First-principles data

DFT-PBEsol predicts that a neutral Ca interstitial in Ca5NbN4F2 [Amm2] (36-atom cell, from the pure elements) has a formation enthalpy of 1.87 eV.

DFT-HSE06 gives V(C)⁰ (site 3 of 4) in Ti₅ZrC₆ [P4/mmm, no. 123] (48-site supercell, all Δμ = 0 relative to the elemental phases) (remark: doubtful: it includes the strain energy of another functional's geometry) a formation enthalpy of 0.46 eV.

rMS-RPBEl predicts that a neutral B vacancy in CaPt6B2 [P-31m] (27-atom cell, from the pure elements) (remark: doubtful: it includes the strain energy of another functional's geometry) has a formation enthalpy of 2.11 eV.

WC predicts that Al(As)⁰ (next to 4 Al) in Al₅GaP₄As₂ [P3m1, no. 156] (36-site supercell, all Δμ = 0 relative to the elemental phases) (remark: doubtful: it includes the strain energy of another functional's geometry) has a formation enthalpy of 3.63 eV.

DFT-HSE06 predicts that V(Y)⁰ (next to 2 Bi, 3 Ga and 10 Y) in Bi₃Ga₃Y₁₀ [P6̄2m, no. 189] (32-site supercell, all Δμ = 0 relative to the elemental phases) (remark: doubtful: it includes the strain energy of another functional's geometry) has a formation enthalpy of 3.51 eV.

PET-OMat-S (machine-learned potential) predicts that Cᵢ⁰ in Pt₂YGe₂ [P4/nmm, no. 129] (30-site supercell, all Δμ = 0 relative to the elemental phases) (remark: doubtful) has a formation enthalpy of 2.59 eV.

DFT-PBEsol predicts that a neutral Al vacancy (next to 8 Al, 2 Mo and 2 Ta) in TaNbMoAl9 [Fmm2] (36-atom cell, from the pure elements) has a formation enthalpy of 1.38 eV.

SG4 predicts that Hᵢ⁰ in HgCd₇Se₇Te [P3m1, no. 156] (48-site supercell, all Δμ = 0 relative to the elemental phases) (remark: doubtful: it includes the strain energy of another functional's geometry) has a formation enthalpy of 1.50 eV.

DFT-r2SCAN predicts that V(Ba)⁰ (site 2 of 2) in Ti₂NbBa₃O₉ [P3̄m1, no. 164] (30-site supercell, all Δμ = 0 relative to the elemental phases) (remark: doubtful) has a formation enthalpy of 4.49 eV.

DFT-r2SCAN gives Zn(Sc)⁰ (5-fold site) in Zn₂Sc₂O₅ [R3m, no. 160] (36-site supercell, all Δμ = 0 relative to the elemental phases) a formation enthalpy of 6.31 eV.

DFT-r2SCAN predicts that La(Pd)⁰ in InPd₂La₂ [P4/mbm, no. 127] (30-site supercell, all Δμ = 0 relative to the elemental phases) has a formation enthalpy of 2.83 eV.

DFT-r2SCAN gives V(O)⁰ (site 2 of 4) in Ti₂NbSr₃O₉ [Cmmm, no. 65] (30-site supercell, all Δμ = 0 relative to the elemental phases) a formation enthalpy of 6.47 eV.

DFT-r2SCAN gives Oᵢ⁰ in GaIn₃Cu₂ [P4̄m2, no. 115] (24-site supercell, all Δμ = 0 relative to the elemental phases) (remark: doubtful) a formation enthalpy of -1.37 eV.

r²SCAN+SOC gives a neutral Te vacancy (site 3 of 4) in CdZn5Te6 [R3] (24-atom cell, from the pure elements) (remark: doubtful: it includes the strain energy of another functional's geometry) a formation enthalpy of 3.37 eV.

DFT-r2SCAN predicts that Se(Rh)⁰ (6-fold site) in PdRh₅Se₈ [I4̄m2, no. 119] (28-site supercell, all Δμ = 0 relative to the elemental phases) has a formation enthalpy of 2.12 eV.

SG4 gives Snᵢ⁰ in Sn₂TaZrS₈ [P2/m, no. 10] (24-site supercell, all Δμ = 0 relative to the elemental phases) (remark: doubtful: it includes the strain energy of another functional's geometry) a formation enthalpy of 0.72 eV.

DFT-HSE06 gives a neutral Cd vacancy (site 2 of 3) in MgCd3SeTe3 [Pmm2] (32-atom cell, from the pure elements) (remark: doubtful: it includes the strain energy of another functional's geometry) a formation enthalpy of 3.83 eV.

AM05 gives a neutral Sb vacancy in FePd5Sb [P4/mmm] (28-atom cell, from the pure elements) (remark: doubtful: it includes the strain energy of another functional's geometry) a formation enthalpy of 3.62 eV.

WC gives V(Si)⁰ in Ge₁₁Si [Pm, no. 6] (48-site supercell, μ_Si at the Si-rich limit) (remark: doubtful: it includes the strain energy of another functional's geometry) a formation enthalpy of 2.26 eV.

DFT-r2SCAN predicts that V(Te)⁰ (site 2 of 5) in ZnHg₃CdTe₅ [Cm, no. 8] (30-site supercell, all Δμ = 0 relative to the elemental phases) has a formation enthalpy of 1.28 eV.

DFT-r2SCAN gives V(In)⁰ (site 2 of 5) in Al₃In₅P₇As [R3m, no. 160] (64-site supercell, all Δμ = 0 relative to the elemental phases) a formation enthalpy of 4.46 eV.

DFT-r2SCAN predicts that a neutral Zr-on-Co antisite in Zr2Co6B [Fm-3m] (36-atom cell, from the pure elements) has a formation enthalpy of 2.09 eV.

PET-OMat-S+D3(BJ) (machine-learned potential) predicts that V(S)⁰ in strontium disulfide (SrS₂) [C2/c, no. 15] (24-site supercell, μ_Sr at the Sr-rich limit) has a formation enthalpy of -1.34 eV.

optB88-vdW predicts that S(Se)⁰ in Rb₄SSe [P4/mmm, no. 123] (48-site supercell, all Δμ = 0 relative to the elemental phases) (remark: doubtful: it includes the strain energy of another functional's geometry) has a formation enthalpy of -0.06 eV.